DFT results

amorphous SiO2 with 1.4 free OH per nm², etch step (*O)SiF3 + HF(g) → *OH + SiF4(g) (HF breaking the last Si-O back bond; once the site has reacted with 2 HF), at the Si that starts bonded to F at 1.56, F at 1.57, F at 1.58 and O at 1.59 Å, whose 1.59 Å bond breaks, 1.45 nm² cell; r2SCAN+rVV10 (remark: one patch of a glass that a learned potential made; one site of one small amorphous model; the surface is metastable, as it has a lower form); E_HOMO − E_vac of the slab before reaction -7.97 eV; E_LUMO − E_vac of the slab before reaction -2.32 eV; Δμz per cell (TS − initial surface, z pointing out of the surface) -0.06 e Å